Calculated properties

HfZnGa6 (P4/mmm), neutral Zn-on-Hf antisite, 32-atom cell, from the pure elements | DFT (r2SCAN) | defect formation energy 2.3 eV
MgAu2Bi (P4/mmm), neutral Mg-on-Au antisite, 32-atom cell, from the pure elements | DFT (r2SCAN) | defect formation energy 0.0 eV
trigonal Zn₅MgS₅Se (P3m1, #156), neutral missing S atom (site 1 of 5), 36-atom cell, μi = μi(pure element) | DFT (r2SCAN) | defect formation energy 4.1 eV
monoclinic Al₂Ga₄N₃P₃ (P2, #3), neutral missing P atom (next to 2 Al and 2 Ga), 24-atom cell, μi = μi(pure element) | SevenNet-l3i5+D3(BJ) (machine-learned potential) | defect formation energy 1.3 eV
rhombohedral AgPd₂RhMg₄ (R-3m, #166), neutral missing Ag atom, 32-atom cell, μi = μi(pure element) | DFT (r2SCAN) | defect formation energy 0.5 eV
BaCaAu2Sb2 (P-3m1), neutral Ba vacancy, 24-atom cell, from the pure elements | DFT (LDA) (remark: doubtful: it includes the strain energy of another functional's geometry) | defect formation energy 4.0 eV
rhombohedral AuNb₂C (R-3m, #166), neutral Nb self-interstitial, 28-atom cell, μi = μi(pure element) | SCAN+rVV10 (remark: doubtful: it includes the strain energy of another functional's geometry) | defect formation energy 1.6 eV
trigonal Ga₆Hf₁₀C (P-31m, #162), neutral antisite Hf on the Ga sublattice, 34-atom cell, μi = μi(pure element) | DFT-PBEsol | defect formation energy 2.5 eV
cubic HfAu₃NaTe₄ (P-43m, #215), neutral antisite Hf on the Na sublattice, 36-atom cell, μi = μi(pure element) | DFT-PBEsol | defect formation energy 3.5 eV
triclinic Al₉CoMo₂ (P1, #1), neutral missing Al atom (site 2 of 5), 36-atom cell, μi = μi(pure element) | PET-OMat-S (machine-learned potential) | defect formation energy 1.7 eV
orthorhombic WNb₂TaSe₈ (Pmm2, #25), neutral missing Se atom (next to 1 Nb and 2 Ta), 24-atom cell, μi = μi(pure element) | r2SCAN+rVV10 | defect formation energy 2.5 eV
monoclinic NpBaP₂O₈ (C2/c, #15), neutral missing O atom (site 4 of 4), 48-atom cell, μi = μi(pure element) | DFT-PBEsol | defect formation energy 4.6 eV